Ba3Lu4O9 (R3), +2.25% shear strain between [1-100] and [0001]
functional: r²SCAN
remark: without LO-TO splitting
highest optical phonon frequency at Γ: 686 cm-1

monoclinic Ca6O2Se3 (C2/m, No. 12), biaxial ε_∥ = +1%, (001) plane
functional: r²SCAN
lattice parameter a: 6.661 Å
lattice parameter b: 11.94 Å
lattice constant c: 6.668 Å
crystal density: 3.338 g/cm3
average nearest-neighbor distance ⟨d_NN⟩: 2.604 Å
d_min(Se–first shell): 2.828 Å

wurtzite gallium arsenide (P63mc, No. 186)
functional: GGA-PBEsol
wavenumber of the lowest-lying optical phonon at the Brillouin zone centre (negative if imaginary): 54.03 cm-1

TiP-type zirconium monoarsenide, shear strain of +1.8% between the [11-20] and [0001] directions
functional: r²SCAN
average nearest-neighbor distance ⟨d_NN⟩: 2.688 Å
d_min(Zr–first shell): 2.658 Å
longest Zr bond length in the first coordination shell: 2.825 Å

WAl (P-1), on the lattice of WPt
functional: HSE
calculated E_g: 0.00 eV

monoclinic In2Te (C2/m, No. 12), biaxial ε_∥ = -4.5%, (001) plane
functional: HSE
calculated E_g: 0.00 eV

InGaSe3 (Cmc21)
functional: HSE06+D3(BJ)
atomic volume: 24.5 Å^3/atom

hexagonal GeNi6Si2 (P-6, No. 174), with the lattice vectors of Pd6GeSi2
functional: BEEF-vdW
N(E) within ~0.2 eV of E_F: 0.445 states/eV per atom

tetragonal MgPd2SrZn (I-4m2, No. 119)
functional: GGA-PBEsol
remark: without LO-TO splitting
highest optical phonon frequency at Γ: 265 cm-1

tetragonal BaGe3Pd (I4mm, No. 107), pressurized to 0.5 GPa
functional: LDA
N(E) within ~0.2 eV of E_F: 0.365 states/eV per atom

tetragonal Hf2PdSb3 (P-4m2, No. 115)
functional: r2SCAN+SOC
N(E) within ~0.2 eV of E_F: 0.455 states/eV per atom

monoclinic Co3Cs2KSe6 (C2/m, No. 12)
functional: HSE
atomic volume: 22.9 Å^3/atom

WSnS2Se2 (R3m)
functional: SCAN+rVV10
E_f: -0.29 eV per atom

tetragonal ordered Mg0.2Zn0.8Se (I-4m2, No. 119), biaxial ε_∥ = -1.5%, (001) plane
functional: r²SCAN
remark: without LO-TO splitting
highest optical phonon frequency at Γ: 347 cm-1

tetragonal BrCsO4 (I41/amd, No. 141)
functional: SevenNet-0+D3(BJ) (machine-learned potential)
E_f: -0.56 eV per atom

HfCo2B2 (I4/mmm)
functional: r²SCAN
basal-plane ρ_e-ph at 300 K: 11.01 μΩ cm
phonon resistivity ρ_ph parallel to c at T = 300 K: 4.781 μΩ cm
total EPC strength λ: 0.242
conduction-electron mean free path at 300 K: 12.59 nm